## baddeleyite (zirconium dioxide), pair made of a H interstitial defect and an O interstitial (H_i–O_i), charge 0, spin 1/2, about C1 symmetry, nucleus: Zr with 8 O at 2.06 to 2.36 Å, 4.26 Å from the atom with the most spin
DD-PBE0 on HSE06 geometries results
remark: this charge is never the stable one; the isotropic part is numerically unsure by about 3 MHz; the isotropic part lacks core polarization
a_iso(⁹¹Zr): -5.07 MHz

## monoclinic HZO (HfZrO4) (space group Pc, No. 7), vacant Hf site (Va_Hf), polar orthorhombic phase, Hf and Zr in alternate (001) planes, charge -3, spin 1/2, about C1 symmetry, nucleus: Zr with 7 O at 2.00 to 2.31 Å, 2.14 Å from the atom with the most spin
DD-PBE0 on HSE06 geometries results
remark: this charge is never the stable one; the isotropic part is numerically unsure by about 3 MHz; the isotropic part lacks core polarization
a_iso(⁹¹Zr): 11.6 MHz